At the PBEsol level, InCu$_3$O$_2$ [R-3m] (remark: without LO-TO splitting) shows a highest zone-center phonon frequency of 610 cm-1.
According to MACE-MPA-0 (machine-learned potential), ordered LiTa$_{0.5}$Nb$_{0.5}$O$_3$ [Amm2] (remark: without LO-TO splitting) has a highest zone-center phonon frequency of 821 cm-1.
According to PBEsol, Co$_2$PBr [P-6m2] (remark: without LO-TO splitting) has a highest zone-center phonon frequency of 427 cm-1.
At the SevenNet-l3i5 (machine-learned potential) level, AgInCuSn [Pmn2$_1$] (remark: without LO-TO splitting) shows a highest zone-center phonon frequency of 153 cm-1.
At the MACE-MPA-0 (machine-learned potential) level, ordered Hf$_{0.5}$Ti$_{0.5}$GeSi [F222] (remark: without LO-TO splitting) shows a highest zone-center phonon frequency of 298 cm-1.
At the PBEsol level, HfTi2N3 [I4/mmm] (remark: without LO-TO splitting) shows a highest zone-center phonon frequency of 616 cm-1.
According to Stillinger-Weber (force field), ordered Cd$_{0.2}$Zn$_{0.8}$S$_{0.6}$Te$_{0.4}$ [R3m] (remark: without LO-TO splitting) has a highest zone-center phonon frequency of 438 cm-1.
At the PET-OMat-S (machine-learned potential) level, SnGe3Se2Te2 [Cm] (remark: without LO-TO splitting) shows a highest zone-center phonon frequency of 174 cm-1.
According to PBE, Ti$_2$IrNiGe$_2$ [Pmn2$_1$] (remark: without LO-TO splitting) has a highest zone-center phonon frequency of 294 cm-1.
According to SevenNet-l3i5 (machine-learned potential), TiCuAl$_4$ [Amm2] (remark: without LO-TO splitting) has a highest zone-center phonon frequency of 331 cm-1.
According to MACE-MPA-0 (machine-learned potential), AuCuSn$_2$ [Imm2] (remark: without LO-TO splitting) has a highest zone-center phonon frequency of 190 cm-1.
According to LDA, TaV$_2$W$_3$ [Cmmm] (remark: without LO-TO splitting) has a highest zone-center phonon frequency of 273 cm-1.
According to PET-OMAD-S+D3(BJ) (machine-learned potential), InSbSe$_3$ [R3m] (remark: without LO-TO splitting) has a highest zone-center phonon frequency of 212 cm-1.
According to PET-OMat-S (machine-learned potential), In2PAs [R-3m] (remark: without LO-TO splitting) has a highest zone-center phonon frequency of 180 cm-1.
At the SevenNet-l3i5 (machine-learned potential) level, Ti$_2$Co$_2$NiSi$_4$ [P3m1] (remark: without LO-TO splitting) shows a highest zone-center phonon frequency of 399 cm-1.
At the EAM (force field) level, TiMo$_4$ [Fmmm] (remark: without LO-TO splitting) shows a highest zone-center phonon frequency of 283 cm-1.
At the MACE-MPA-0 (machine-learned potential) level, TiTaAl4 [Amm2] (remark: without LO-TO splitting) shows a highest zone-center phonon frequency of 343 cm-1.
According to PBEsol, TiTaRu$_2$ [P4/mmm] (remark: without LO-TO splitting) has a highest zone-center phonon frequency of 278 cm-1.
According to RPBE, In$_3$P$_2$As [Imm2] (remark: without LO-TO splitting) has a highest zone-center phonon frequency of 302 cm-1.
At the PET-MAD-S 1.6 (machine-learned potential) level, ordered W$_{0.5}$Mo$_{0.5}$Si$_2$ [Cmme] (remark: without LO-TO splitting) shows a highest zone-center phonon frequency of 442 cm-1.
According to PET-MAD-S 1.6 (machine-learned potential), LaTiSi$_2$ [Pmc2$_1$] (remark: without LO-TO splitting) has a highest zone-center phonon frequency of 392 cm-1.
According to Stillinger-Weber (force field), Zn5S2Se2Te [Imm2] (remark: without LO-TO splitting) has a highest zone-center phonon frequency of 443 cm-1.
According to PET-MAD-S 1.6 (machine-learned potential), NbVP2 [Imm2] (remark: without LO-TO splitting) has a highest zone-center phonon frequency of 388 cm-1.
According to PBEsol, HgZn$_2$Se$_3$ [Imm2] (remark: without LO-TO splitting) has a highest zone-center phonon frequency of 223 cm-1.
According to PET-OMat-S (machine-learned potential), Ta$_2$VC$_3$ [I4/mmm] (remark: without LO-TO splitting) has a highest zone-center phonon frequency of 747 cm-1.
According to PET-OMat-S (machine-learned potential), TiNb$_3$Ru$_6$Al$_2$ [P-3m1] (remark: without LO-TO splitting) has a highest zone-center phonon frequency of 299 cm-1.
According to PET-MAD-S 1.6 (machine-learned potential), NbSiC$_2$ [P6$_3$mc] (remark: without LO-TO splitting) has a highest zone-center phonon frequency of 766 cm-1.
According to EAM (force field), CoAl$_7$ [C2/m] (remark: without LO-TO splitting) has a highest zone-center phonon frequency of 368 cm-1.
At the MACE-MPA-0 (machine-learned potential) level, Al5PAs4 [R3m] (remark: without LO-TO splitting) shows a highest zone-center phonon frequency of 408 cm-1.
At the PET-OMat-S (machine-learned potential) level, PdNiGe$_2$ [Pmn2$_1$] (remark: without LO-TO splitting) shows a highest zone-center phonon frequency of 254 cm-1.
At the PBE level, ordered NiGe$_{0.5}$Si$_{0.5}$ [P2$_1$/m] (remark: without LO-TO splitting) shows a highest zone-center phonon frequency of 380 cm-1.
According to LDA, TiSnS$_4$ [Imma] (remark: without LO-TO splitting) has a highest zone-center phonon frequency of 359 cm-1.